Simulation summary

Q: What does r2SCAN give for the (112) surface of LiLa4Cu3O4Se4 (P-42m)?
A: The specific surface energy is 0.63 J/m2.